First-principles data

optB88-vdW predicts that Ca3Pd6SnPb2 in Immm has an energy of formation of -0.59 eV per atom.

MACE-MPA-0 (machine-learned potential) predicts that BaB2PbO6 in R-3 has an energy of formation of -2.30 eV per atom.

In experiments on LiBO2 (P21/c), the formation enthalpy is -1032.2 kJ/mol (298.15 K). r²SCAN gives LiBO2 in Cc an energy of formation of -2.54 eV per atom.

r2SCAN+D3(BJ) predicts that TiCu2STe2 in C2/m (remark: doubtful: it includes the strain energy of another functional's geometry) has an energy of formation of -0.63 eV per atom.

PET-MAD-S 1.6 (machine-learned potential) gives Y6P3TeSe2 in C2/m an energy of formation of -1.95 eV per atom.

SevenNet-0 (machine-learned potential) gives indium orthoniobate in I4_1/a an energy of formation of -2.13 eV per atom.

PET-OMAD-S+D3(BJ) (machine-learned potential) predicts that aluminium thiophosphate in I222 (remark: doubtful: it relaxed to a cell whose proportions differ from the given one's by over 8%) has an energy of formation of -0.64 eV per atom.

RPA@PBEsol predicts that CoMnCrSi in F-43m (remark: doubtful: it includes the strain energy of another functional's geometry) has an energy of formation of -0.27 eV per atom.

HSE06 predicts that NaInS2 in P3m1 has an energy of formation of -0.91 eV per atom.

r²SCAN predicts that MgTlO6Br in P312 (remark: doubtful) has an energy of formation of -0.58 eV per atom.

r²SCAN gives Pd4InGaAl4 in C2/m an energy of formation of -0.68 eV per atom.

PBEsol gives Ni3Ag2CuO6 in C2/m an energy of formation of -0.51 eV per atom.

AM05 predicts that Zn3La2Ge in Pmm2 has an energy of formation of -0.48 eV per atom.

HSE06 predicts that Pd9InSn2 in P-3m1 has an energy of formation of -0.66 eV per atom.

r²SCAN predicts that Fe5Mn3 in R32 has an energy of formation of 0.23 eV per atom.

HSE06 gives MgZn4O5 in I-4m2 an energy of formation of -1.76 eV per atom.